| compound | space group | case | theory | remark | result |
|---|---|---|---|---|---|
| tetragonal TaAu | P4/mmm | - | PBEsol | - | resistivity times mean free path, ρλ (in the basal plane) 6.020 10⁻¹⁶ Ω m²; resistivity times mean free path, ρλ (along c) 14.26 10⁻¹⁶ Ω m² |
| tetragonal RbNa2TaSe4 | I-42m | - | r2SCAN+D3(BJ) | - | calculated band gap 2.37 eV |
| monoclinic PtCu2 | C2/m | - | r2SCAN | - | lattice constant a 8.116 Å; lattice constant b 3.792 Å; lattice constant c 5.217 Å; density 13.87 g/cm³; mean distance to the nearest neighbour 2.572 Å; β of the conventional cell 106.0 ° |
| tetragonal SrYGa4 | I-4m2 | - | PBEsol | - | elastic constant C33 148.8 GPa; elastic constant C44 45.47 GPa; Poisson's ratio (Hill average) 0.244; longitudinal speed of sound in a polycrystal 4.546 km/s; transverse speed of sound in a polycrystal 2.646 km/s; elastic Debye temperature 311.2 K |
| Cd4Mg3Se2Te5 | R3m | - | revPBE0 | - | calculated band gap 2.17 eV |
| Ag2ThBr6 | P-31m | - | BEEF-vdW | doubtful | hole mass (harmonic mean over directions) 1.654 m_e |
| trigonal Nb2W3Mo4 | P-3m1 | -1% biaxial strain in the (0001) plane | HSE06 | - | density of states within about 0.2 eV of the Fermi level 0.306 states/eV per atom; energy relative to the unstrained cell 4.297 meV/atom; mean in-plane stress, positive in tension -4.212 GPa |
| hexagonal LuAuGe | P63mc | - | HSE06 | - | density of states within about 0.2 eV of the Fermi level 0.113 states/eV per atom |